DFT results

formula & symmetry & system & method & density of states within about 0.4 eV of the Fermi energy [states/eV per atom] \\
\hline
hexagonal Ti6TaAlC4 & P-6m2 & neutral titanium vacancy (site 1 of 3), supercell size: 48 atoms & HSE12s & 0.398 \\